Computed values

| Crystal | System | Theory | Shortest nonbonded distance from adsorbate C to surface Co [Å] | Largest change in C-N bond length on adsorption [Å] |
|---|---|---|---|---|
| aniline adsorbed on Co(0001), with a full layer of H in fcc hollows | 1.19 intact molecules per nm² | r²SCAN+rVV10 | 3.59 | -0.010 |